Calculated properties

Crystal, Space group, Case, Functional, Remark, Result
H2CdGeO4, Pm, (001) in-plane biaxial strain of -1%, r2SCAN meta-GGA, -, hole conductivity effective mass (directional harmonic mean) 1.536 m_e
In4SeS3, P1, (001) in-plane biaxial strain of +0.75%, PBE+D3(BJ), -, hole conductivity effective mass (directional harmonic mean) 0.310 m_e; strain energy 0.455 meV per atom; average in-plane stress (tensile positive) 0.447 GPa
Cd2SnMgS4, Pmm2, -, DFT (PBE), -, hole conductivity effective mass (directional harmonic mean) 0.893 m_e
ScGe2SbTe5, P3m1, -1% biaxial strain in the (0001) plane, rev-vdW-DF2, -, hole conductivity effective mass (directional harmonic mean) 0.128 m_e; strain energy 1.593 meV per atom; average in-plane stress (tensile positive) -0.854 GPa
Sr2ZrSnO6, I4/m, (001) in-plane biaxial strain of +1.5%, DFT (PBEsol), doubtful, hole conductivity effective mass (directional harmonic mean) 2.144 m_e
CdZnSe2, P-4m2, (001) in-plane biaxial strain of +3%, DFT-LDA, -, hole conductivity effective mass (directional harmonic mean) 0.137 m_e
Sc3Al2N5, Immm, -, DFT-LDA, -, hole conductivity effective mass (directional harmonic mean) 0.413 m_e
Ge5HfN8, Pm, -, rSCAN, doubtful, hole conductivity effective mass (directional harmonic mean) 1.619 m_e